{"formula": "unsupported (-111) nanosheet comprising 6 cationic layers of m-Hf0.5Zr0.5O2 (P21/c)", "case": "Hf and Zr in alternate planes, bare, doped with 1 Ti for Hf per 44 Å² cell, dopants in the second cation layer", "xc": "LDA on r2SCAN+rVV10 geometries", "remark": "the same calculation in r2SCAN+rVV10 missed its lab check", "Ti segregation energy relative to the film centre (negative if favourable) [eV per Ti]": 0.026}
{"formula": "a free-standing (101) film of 6 cation layers cut from tetragonal (P42/nmc) ZrO2", "case": "indexed on a 3.6 × 3.6 × 5.2 Å cell, bare, doped with 1 Ti for Zr per 45 Å² cell, dopants in the second cation layer", "xc": "LDA on r2SCAN+rVV10 geometries", "remark": "the same calculation in r2SCAN+rVV10 missed its lab check", "Ti segregation energy relative to the film centre (negative if favourable) [eV per Ti]": -0.121}
{"formula": "unsupported (-111) nanosheet comprising 6 cationic layers of m-HfO2 (P21/c)", "case": "bare, doped with 1 Ti for Hf per 44 Å² cell, dopants in the outermost cation layer", "xc": "LDA on r2SCAN+rVV10 geometries", "remark": "the same calculation in r2SCAN+rVV10 missed its lab check", "Ti segregation energy relative to the film centre (negative if favourable) [eV per Ti]": -0.243}